Calculated properties

distorted form of the adsorbate-free c-TaN(100) surface, surface Ta atom (bonded to 5 N, and to Cl of the adsorbate; 0.6 Å below the adsorbate-free surface's top heavy atom; one of 5 alike) beside intact adsorbed Si2Cl6, adsorption density 0.65 nm⁻² by r2SCAN ΔSCF on r2SCAN+rVV10 geometries (remark: its lab check passed, but had no case like this; the thin slab distorts; the surface is metastable, as it has a lower form; partly dissociated, with a bond stretched by over 18%; the slab is probably too thin, so it may be 0.4 eV off) -> Ta 4f7/2 CLS relative to the substrate component -0.03 eV, Ta 4f7/2 CLS in the initial-state approximation, relative to the substrate peak -0.11 eV, core-hole screening contribution to the Ta 4f7/2 BE shift relative to the substrate signal 0.08 eV